DFT results

Within PET-MAD-S 1.6 (machine-learned potential), ordered Sr$_{0.5}$Ca$_{0.5}$Te$_2$ in P4/nbm is found to have a shear modulus (Hill average) of 20.37 GPa, a Young's modulus (Hill average) of 51.50 GPa, an elastic constant C11 of 60.29 GPa, an elastic constant C12 of 42.65 GPa, an elastic constant C13 of 18.31 GPa and an elastic constant C33 of 54.88 GPa.
Within PET-OMAD-S (machine-learned potential), Ca4Rh4SnSi2GeN4 in Pm is found to have a shear modulus (Hill average) of 41.32 GPa, a Young's modulus (Hill average) of 110.2 GPa, a highest zone-centre vibration of the computed cell of 925.9 cm⁻¹, an energy of mixing from Ca2Rh2SiGeN2 and Ca2Rh2SnSiN2 in the P21/m structure of 2.591 meV/atom, a Poisson's ratio (Hill average) of 0.333 and a longitudinal speed of sound in a polycrystal of 5.449 km/s.